NiBiIn4 (space group P4/mmm); HSE06; wavenumber of the lowest-lying optical phonon at the Brillouin zone centre (negative if imaginary): 42.28 cm⁻¹
Al2PSb (space group P3m1, #156), pressurized to 1 GPa; r²SCAN; computed smallest direct gap: 0.742 eV
HfZr3Ge2N2 (space group P3m1, #156); r2SCAN+rVV10; N(E) within ~0.2 eV of E_F: 0.379 states/eV per atom
GaBPSb (space group I2_12_12_1, #24); r²SCAN; ΔE_f: -0.03 eV per atom
Sc6Sn2O (space group Fm-3m, #225); HSE12; N(E) within ~0.2 eV of E_F: 0.866 states/eV per atom
TeO2 (space group Fdd2, #43); HSE06; computed bandgap energy: 4.46 eV; vs observed: TeO2 (amorphous): optical gap = 3.79 eV (UV optical absorption)
wurtzite MgS (space group P6_3mc, #186); r²SCAN; maximum phonon frequency at Γ (simulation cell): 354.5 cm⁻¹
BiSO3F (space group P21/m); HSE06 (remark: doubtful); hole effective mass (harmonic mean over directions): 1.356 m0
In4AlN4Sb (space group R3m, #160); PET-OMat-S (machine-learned potential); C44: 28.55 GPa; ν (Hill average): 0.335; longitudinal wave speed c_L in a polycrystal: 4.622 km s⁻¹; transverse wave speed c_T in a polycrystalline solid: 2.301 km s⁻¹; θ_D from the mean sound velocity: 292.0 K
AgInI4 (space group I-4, #82), pressurized to 3 GPa; WC; computed bandgap energy: 1.23 eV
Cu3VSe3Te (space group R3m), on the lattice of Cu3VS3Te; PBEsol; wavenumber of the lowest-lying optical phonon at the Brillouin zone centre (negative if imaginary): 64.16 cm⁻¹
Zr2CN4 (space group P-3m1, #164); r2SCANh+SOC; mean atomic volume: 12.5 Å3/atom
LaTiAu2Ga (space group I-4m2, #119); optB86b-vdW; N(E) within ~0.2 eV of E_F: 0.813 states/eV per atom
TiP2O6F2 (space group P-3m1, #164); HSE06+D3; length of lattice vector a: 5.217 Å; mass density: 2.855 g cm⁻³; nearest-neighbor distance averaged over all atoms: 1.546 Å; minimum first-shell distance around P: 1.500 Å; longest center-to-vertex distance in the P coordination polyhedron: 1.542 Å
ScGaN2 (space group P3m1, #156); DD-r2SCANH; computed smallest direct gap: 3.675 eV
Ga3NPSb (space group P3m1, #156), pressurized to 8 GPa; PBEsol; mean atomic volume: 17.8 Å3/atom
Ta2PtAl3 (space group P3m1); r²SCAN; N(E) within ~0.2 eV of E_F: 0.695 states/eV per atom
SrMgAu2In2 (space group P-3m1, #164); SevenNet-0 (machine-learned potential); C44: 8.48 GPa; ν (Hill average): 0.431; longitudinal wave speed c_L in a polycrystal: 2.697 km s⁻¹; transverse wave speed c_T in a polycrystalline solid: 0.940 km s⁻¹; θ_D from the mean sound velocity: 109.2 K
MgZnO2 (space group P-4m2, #115), (001) biaxial strain, ε = -4.5%; PBEsol; elastic strain energy: 18.08 meV atom⁻¹; average of the two in-plane principal stresses (tension taken as positive): -5.533 GPa
MgHgSeTe (space group R3m); PBEsol; wavenumber of the lowest-lying optical phonon at the Brillouin zone centre (negative if imaginary): 29.84 cm⁻¹
NdHI2 (space group P6_3/mmc, #194); r2SCANh (remark: doubtful: the run may have ended in a false, metastable or unconverged electronic or spin state); computed bandgap energy: 2.18 eV
Mg2PbS3 (space group P-3m1, #164); PET-OMat-S (machine-learned potential); C44: 44.06 GPa; ν (Hill average): 0.244; longitudinal wave speed c_L in a polycrystal: 5.030 km s⁻¹; transverse wave speed c_T in a polycrystalline solid: 2.925 km s⁻¹; θ_D from the mean sound velocity: 351.4 K
NbMoS3Se (space group P3m1), -1.5% uniaxial strain along [11-20]; HSE06+D3(BJ); computed bandgap energy: 0.00 eV
SrVNO2 (space group Ima2, #46); HSE06; ΔE_f: -2.15 eV per atom